We ran r2SCAN on CsGaH3 [P-3m1] and found that its density is 3.14 g/cm³ and its cohesive energy is 2.37 eV/atom.

When Ca2Dy15I16Cl31 [P1] is calculated with optB86b-vdW, the density is 4.33 g/cm³ and the energy above competing phases is 66 meV/atom.

When Mo3Pt3C [C2/m] is calculated with r2SCAN, the density is 15.08 g/cm³, the energy above competing phases is 102 meV/atom, the cohesive energy is 6.14 eV/atom and the states at Fermi level is 0.58 per eV per atom.

We ran r2SCAN on Si8BC6N [P21/m] and found that its density is 3.15 g/cm³, its energy above competing phases is 134 meV/atom and its cohesive energy is 6.14 eV/atom.

We ran r2SCAN on titanium vanadium nitride (TiVN) [P4/nmm, #129] and found that its density is 5.69 g/cm³, its energy above competing phases is -23 meV/atom, its cohesive energy is 6.06 eV/atom and its states at Fermi level is 0.43 per eV per atom.

We ran r2SCAN on VBO$_{4}$ [C2/c, #15] and found that its density is 2.77 g/cm³, its energy above competing phases is 26 meV/atom and its cohesive energy is 6.18 eV/atom.

We ran PBEsol on MgZnAlO$_{2}$(BO$_{3}$) [Pbam, #55] and found that its density is 4.22 g/cm³ and its energy above competing phases is 45 meV/atom.

We ran r2SCAN on ThGa2Si2 [P63/mmc] and found that its density is 6.36 g/cm³, its cohesive energy is 4.53 eV/atom and its states at Fermi level is 0.075 per eV per atom.

We ran r2SCAN on Be4ZrN4 [P4/nbm] and found that its density is 4.11 g/cm³, its energy above competing phases is 170 meV/atom and its cohesive energy is 5.65 eV/atom.

When scandium sesquisulfide [C2/m, #12] is calculated with r2SCAN+D4, the density is 2.91 g/cm³ and the energy above competing phases is 51 meV/atom. As measured, Sc2S3 (orthorhombic, Fddd) has a density of 2.91 g/cm³ (298 K).

We ran r2SCAN on AgNb2O6 [Pbcn] and found that its density is 5.81 g/cm³, its energy above competing phases is 29 meV/atom and its cohesive energy is 5.90 eV/atom.

We ran r2SCAN on HfTiC2 [R-3m] and found that its density is 9.16 g/cm³, its energy above competing phases is 48 meV/atom, its cohesive energy is 7.57 eV/atom and its states at Fermi level is 0.12 per eV per atom.

When zinc blende cobalt monoxide is calculated with r2SCAN+U+rVV10, the density is 5.30 g/cm³. Experiment gives CoO (halite, Fm-3m) a density of 6.45 g/cm³ (calculated from molar volume).

When RbGd$_{2}$H$_{2}$O$_{2}$ [P6$_{3}$/mmc, #194] is calculated with r2SCAN, the density is 6.72 g/cm³, the cohesive energy is 4.64 eV/atom and the states at Fermi level is 0.364 per eV per atom.

We ran r2SCAN on BaSrMg2Ta2N6 [Pmmn] and found that its density is 6.88 g/cm³, its energy above competing phases is 32 meV/atom and its cohesive energy is 5.61 eV/atom.

We ran r2SCAN on the Sr-Zn compound SrZn$_{12}$ [Fm-3c, #226] and found that its density is 6.83 g/cm³, its energy above competing phases is 1 meV/atom, its cohesive energy is 1.72 eV/atom and its states at Fermi level is 0.28 per eV per atom.